First-principles data

Calculations on In2AlPAs2 (Cm) (ε_[010] = -0.8%, uniaxial) with LDA yield a hole conductivity effective mass (directional harmonic mean) of 0.119 mₑ, a strain energy of 0.525 meV per atom and a uniaxial stress (+ tensile, − compressive) of -0.756 GPa. Calculations on Sn3GeSi2N8 (Pm) with r2SCAN (remark: doubtful) yield a hole conductivity effective mass (directional harmonic mean) of 1.632 mₑ. Calculations on HfZr2TiO8 (P2) (applied [010]–[001] shear of +2.25%) with r2SCAN (remark: doubtful) yield a hole conductivity effective mass (directional harmonic mean) of 2.927 mₑ. Calculations on Mo4S5Se3 (Pm) ((001) plane strained biaxially by +1.6%, remaining dimensions unchanged) with GFN1-xTB (tight binding) yield a hole conductivity effective mass (directional harmonic mean) of 1.573 mₑ. With r2SCAN, we obtain for La2YAlO6 (P-6m2) (remark: doubtful) a hole conductivity effective mass (directional harmonic mean) of 2.353 mₑ. Calculations on KNiPS4 (P42/mnm) (+3% biaxial strain parallel to (001)) with PBEsol (remark: doubtful) yield a hole conductivity effective mass (directional harmonic mean) of 4.524 mₑ. Calculations on Mo2S3Se (P3m1) (ε_[0001] = -3%, uniaxial) with PBE+D3(BJ) yield a hole conductivity effective mass (directional harmonic mean) of 0.640 mₑ, a strain energy of 4.288 meV per atom and a uniaxial stress (+ tensile, − compressive) of -2.538 GPa. Calculations on ZrSi3O8 (P-4m2) with r2SCAN (remark: doubtful) yield a hole conductivity effective mass (directional harmonic mean) of 1.882 mₑ.